| Crystal | Case | Functional | Remark | Result |
|---|---|---|---|---|
| reaction Al(Me-amd)(CH3)2* → Al(Me-amd)(CH3)* + CH3* on Al-terminated Ni2Al3(10-11) | Me-amd: N,N'-dimethylacetamidinate | rev-vdW-DF2 | this method missed its lab check | barrier height from the adsorbed reactant to the transition state 0.46 eV; transition-state energy referenced to the vapor-phase reactant -1.81 eV |
| reaction Co(iPr-dad)2* → Co(CH3CH(CH3)NCHCNCH(CH3)CH3)(iPr-dad)* + H* on Si-terminated CoSi2(111) precovered with 4.0 I per nm² | 1.49 nm² cell, iPr-dad: 1,4-diisopropyl-1,4-diazabutadiene | r²SCAN+rVV10//rev-vdW-DF2 | the same calculation in rev-vdW-DF2 missed its lab check on clean surfaces' barriers | barrier height from the adsorbed reactant to the transition state 0.69 eV; transition-state energy referenced to the vapor-phase reactant -0.24 eV; transition-state energy relative to that on the clean surface, both referenced to the gas phase 0.35 eV |
| surface dissociation step Hf(NH₃)Cl* + * → Hf(NH₃)* + Cl* on Hf/N-terminated HfN(100) | - | rev-vdW-DF2 | this method missed its lab check | barrier height from the adsorbed reactant to the transition state 0.65 eV |
| N₂H₄* → 2 NH₂* on PF₃-precovered Ru(0001) (2.9 PF₃/nm²) | supercell area of 1.02 nm² | rev-vdW-DF2 | this method missed its lab check on clean surfaces' barriers | barrier height from the adsorbed reactant to the transition state 0.45 eV; E_a,rev (from separately adsorbed products) 1.96 eV; transition-state energy relative to that on the clean surface, both referenced to the gas phase -0.16 eV |
| SiH₄(ads) → SiH₃(ads) + H(ads) on acac-precovered (2.6 nm⁻²) Co/Si-terminated CoSi(100) | 1.56 nm² cell, acac: acetylacetonate | r²SCAN+rVV10//rev-vdW-DF2 | the same calculation in rev-vdW-DF2 missed its lab check on clean surfaces' barriers; the barrier may be too high, as the path starts above the reactants' lowest state; the slab's lower magnetic state isn't used | barrier height from the adsorbed reactant to the transition state 0.44 eV; E_a,rev (from separately adsorbed products) 0.28 eV |
| reaction Cu(iPr-amd)* → Cu* + iPr-amd* on Al-terminated θ-CuAl2(001) precovered with 1.1 iPr-amd per nm² | 1.83 nm² cell, iPr-amd: N,N'-diisopropylacetamidinate | rev-vdW-DF2 | this method missed its lab check on clean surfaces' barriers; the barrier may be too high, as the path starts above the reactants' lowest state; the saddle has no imaginary mode on a rigid slab; the surface itself rearranges; the layer rearranges into a higher form than its reference, and a lower one may exist | barrier height from the adsorbed reactant to the transition state 1.10 eV; transition-state energy referenced to the vapor-phase reactant -3.32 eV; transition-state energy relative to that on the clean surface, both referenced to the gas phase 0.38 eV |
| N(CH₃)₂* + SiBr₂* formation from SiBr₂N(CH₃)₂* on the (210) plane of HfSi with a terminating Si layer (unit cell edges b < c < a) | - | optB88-vdW//rev-vdW-DF2 | the same calculation in rev-vdW-DF2 missed its lab check; a bond is so stretched that an adsorbate may be little more than its pieces; the barrier may be far too high, as the path may not begin at the reactant's lowest pose | barrier height from the adsorbed reactant to the transition state 1.27 eV |
| HCOOH(ads) → HCOO(ads) + H(ads) on MeCp-covered Rh(111) (1.9 MeCp/nm²) | supercell area of 1.57 nm² | rev-vdW-DF2 | this method missed its lab check on clean surfaces' barriers | barrier height from the adsorbed reactant to the transition state 0.17 eV; E_a,rev (from separately adsorbed products) 0.98 eV |
| (CH₃)₂NNH₂* → CH₃N(CH₂)NH₂* + H* on Ir(111) with 2.5 nm⁻² of preadsorbed N,N'-dimethylacetamidinate | 1.61 nm² cell, Me-amd: N,N'-dimethylacetamidinate | rev-vdW-DF2 | this method missed its lab check on clean surfaces' barriers | barrier height from the adsorbed reactant to the transition state 0.76 eV |
| HCOOH(ads) → HCOO(ads) + H(ads) on Mo(321) at a CH₂CHCH₂ precoverage of 2.7 nm⁻² | supercell area of 1.11 nm² | r²SCAN+rVV10//rev-vdW-DF2 | the same calculation in rev-vdW-DF2 missed its lab check on clean surfaces' barriers | barrier height from the adsorbed reactant to the transition state 0.29 eV; E_a,rev (from separately adsorbed products) 1.62 eV; transition-state energy relative to that on the clean surface, both referenced to the gas phase -0.16 eV |
| bond cleavage in adsorbed SiBr₂I₂ yielding SiBr₂I* + I* on the Mo/Si termination of tetragonal MoSi₂(110) | - | RPBE//rev-vdW-DF2 | the barrier may be too low, as DFT didn't follow the whole path | barrier height from the adsorbed reactant to the transition state 0.27 eV; transition-state energy referenced to the vapor-phase reactant -1.05 eV |
| the reaction Al(N(CH3)2)F2* → Al(N(CH3)2)F* + F* on Al/Ru-terminated RuAl(110) | - | r²SCAN+rVV10//rev-vdW-DF2 | the same calculation in rev-vdW-DF2 missed its lab check; the slab's lower magnetic state isn't used | barrier height from the adsorbed reactant to the transition state 0.92 eV; transition-state energy referenced to the vapor-phase reactant -1.68 eV |
| reaction Ni(Cp)* → Ni(cyclo[CCHCHCHCH])* + H* on Al-terminated NiAl(100) | - | rev-vdW-DF2 | this method missed its lab check | barrier height from the adsorbed reactant to the transition state 1.44 eV |
| reaction Ti(C6H6)2* → Ti(C6H6)* + C6H6* on Si-terminated C54-TiSi2(111) precovered with 1.7 C6H6 per nm² | supercell area of 1.82 nm² | r²SCAN+rVV10//rev-vdW-DF2 | the same calculation in rev-vdW-DF2 missed its lab check on clean surfaces' barriers; the path may rise further; only an estimate, as no saddle converged | barrier height from the adsorbed reactant to the transition state 0.73 eV |
| *AlH(CH₃)₂ decomposition to *AlH(CH₃) + *CH₃ over the Al-terminated (110) facet of Al₃Ti already covered by 15.0 F adatoms per nm² | supercell area of 1.4 nm² | optB88-vdW//rev-vdW-DF2 | the same calculation in rev-vdW-DF2 missed its lab check on clean surfaces' barriers; the surface itself rearranges; an adsorbed state may be short-lived; the layer has a lower arrangement that the search missed; the barrier may be too high, as the path starts above the reactants' lowest state; the saddle has no imaginary mode on a rigid slab; the layer rearranges into a higher form than its reference, and a lower one may exist; may include a further rebuilding of the surface; the saddle is mainly another motion than the bond's breaking | barrier height from the adsorbed reactant to the transition state 1.62 eV |
| the reaction IrCl(CO)* → IrCl* + CO* on Al/Ir-terminated IrAl(110) precovered with 4.9 I per nm² | 1.02 nm² cell | optB88-vdW//rev-vdW-DF2 | the same calculation in rev-vdW-DF2 missed its lab check on clean surfaces' barriers | barrier height from the adsorbed reactant to the transition state 1.65 eV; E_a,rev (from separately adsorbed products) 1.94 eV; transition-state energy relative to that on the clean surface, both referenced to the gas phase 1.05 eV |
| the reaction CH3CCHCCH2* → CH2CCHCCH2* + H* on Al/Cu-terminated η2-CuAl(001) (axes b < c < a) | - | RPBE//rev-vdW-DF2 | - | barrier height from the adsorbed reactant to the transition state 1.47 eV |
| the reaction TaCp(CO)3* → TaCp(CO)2* + CO* on N-terminated ε-TaN(10-11) | - | r²SCAN+rVV10//rev-vdW-DF2 | the same calculation in rev-vdW-DF2 missed its lab check; the saddle has no imaginary mode on a rigid slab; an earlier saddle may be higher | barrier height from the adsorbed reactant to the transition state 0.37 eV |
| the reaction SiCl4* → SiCl3* + Cl* on Si-terminated Mo3Si(110) precovered with 11.8 N per nm² | 1.35 nm² cell | rev-vdW-DF2 | this method missed its lab check on clean surfaces' barriers; the surface itself rearranges; the layer rearranges into a lower form than its reference; the layer has a lower arrangement that the search missed; counts from the reactant's rearranged layer; may include a further rebuilding of the surface | barrier height from the adsorbed reactant to the transition state 0.39 eV |
| dissociation of adsorbed Al(C₂H₅)Br₂ into adsorbed AlBr₂ and C₂H₅ on the Al-terminated (110) surface of D0₂₃ ZrAl₃ | - | optB88-vdW//rev-vdW-DF2 | the same calculation in rev-vdW-DF2 missed its lab check; the saddle is mainly another motion than the bond's breaking | barrier height from the adsorbed reactant to the transition state 0.37 eV; transition-state energy referenced to the vapor-phase reactant -1.72 eV |